Computed values

1. Al3PAsSb [Imm2]: revPBE (remark: doubtful: it includes the strain energy of another functional's geometry) energy of formation -0.39 eV per atom
2. trigonal ZnCoO2 [P3m1]: DFT-PBEsol (remark: not the ground state; doubtful) density of states within about 0.2 eV of the Fermi level 0.397 states/eV per atom, spin polarisation near the Fermi level -93.99 %